Calculated properties

SC16 GaAs in Pa-3
functional: optB88-vdW
remark: doubtful: it includes the strain energy of another functional's geometry
enthalpy of formation: -0.2 eV/atom
measured: GaAs (F-43m): formation enthalpy -17.7 kcal/mol (298 K)